{"formula": "As₂Co₂Zr", "sg": "I4/mmm", "case": "keeping the ZrCo₂P₂ lattice", "xc": "PBEsol+SOC", "magnetic moment per atom [Bohr magnetons per atom]": 0.20}
{"formula": "CrF₆GeIn", "sg": "P3", "case": "under uniaxial strain of -0.75% in the [112̄0] direction", "xc": "rVV10", "magnetic moment per atom [Bohr magnetons per atom]": 0.33}